monoclinic ZrO2, chlorine–strontium defect pair (Cl_O–Sr_Zr) | DFT (r2SCAN) | pair binding energy (positive if bound) for Cl_O⁺¹ + Sr_Zr⁻² -> (Cl_O–Sr_Zr)⁻¹: 1.02 eV | pair binding energy (positive if bound) for Cl_O⁰ + Sr_Zr⁻² -> (Cl_O–Sr_Zr)⁻²: 0.83 eV
cubic BAs (space group F-43m), Be on B's site next to C on As's site | hybrid DFT (HSE06) | pair binding energy (positive if bound) for p-type limit, E_F = E_v: 0.46 eV | pair binding energy (positive if bound) for neutral pair from neutral constituents: 0.46 eV
alpha-quartz SiO2 (space group P3221), F on O's site next to N on O's site | hybrid DFT (HSE06) | pair binding energy (positive if bound) for n-type limit, E_F = E_c: -0.65 eV
cubic diamond (C), arsenic–arsenic defect pair (As_C–As_C) | DFT (r2SCAN) | pair binding energy (positive if bound) for As_C⁰ + As_C⁺¹ -> (As_C–As_C)⁺¹: -1.74 eV
rhombohedral perovskite LaAlO3, hafnium–strontium defect pair (Hf_Al–Sr_La) | DFT (r2SCAN) | pair binding energy (positive if bound) for Hf_Al⁺¹ + Sr_La⁻¹ -> (Hf_Al–Sr_La)⁰: 0.24 eV
baddeleyite-type HfO2, barium–carbon defect pair (Ba_Hf–C_O) | DFT (r2SCAN) | pair binding energy (positive if bound) for Ba_Hf⁻² + C_O⁺³ -> (Ba_Hf–C_O)⁺¹: 2.99 eV
α-quartz GeO2 (space group P3121), Y on Ge's site next to Y on Ge's site | hybrid DFT (HSE06) (remark: Y_Ge–Y_Ge(-2) is lower with its parts further apart; Y_Ge–Y_Ge(-2) may not be converged; Y_Ge can rearrange into a lower defect) | pair binding energy (positive if bound) for Y_Ge⁻¹ + Y_Ge⁻¹ -> (Y_Ge–Y_Ge)⁻²: -0.30 eV
beta-Ga2O3 (space group C2/m, no. 12), tin–vacancy defect pair (Sn_Ga–Va_O) | PBE0 | pair binding energy (positive if bound) for Sn_Ga⁺¹ + Va_O⁰ -> (Sn_Ga–Va_O)⁺¹: 0.47 eV
Ge, gallium–indium defect pair (Ga_Ge–In_Ge) | DFT (r2SCAN) | pair binding energy (positive if bound) for Ga_Ge⁻¹ + In_Ge⁻¹ -> (Ga_Ge–In_Ge)⁻²: -0.56 eV
2H-MoS2, rhenium–hydrogen defect pair (Re_Mo–H_i) | hybrid DFT (HSE06) (remark: the donor level of Re_Mo is probably too deep) | pair binding energy (positive if bound) for n-type limit, E_F = E_c: 0.59 eV
α-Al2O3 (space group R-3c, no. 167), chlorine–hafnium defect pair (Cl_O–Hf_Al) | PBE0 (remark: the host may rearrange around Cl_O–Hf_Al(-2); the host may rearrange around Cl_O(-1)) | pair binding energy (positive if bound) for Cl_O⁻¹ + Hf_Al⁻¹ -> (Cl_O–Hf_Al)⁻²: 1.75 eV
2H-WS2, tantalum–hydrogen defect pair (Ta_W–H_i) | hybrid DFT (HSE06) | pair binding energy (positive if bound) for n-type limit, E_F = E_c: -0.08 eV
h-BN, carbon–vacancy defect pair (C_N–Va_N) | DFT (r2SCAN) | pair binding energy (positive if bound) for C_N⁰ + Va_N⁺¹ -> (C_N–Va_N)⁺¹: 0.29 eV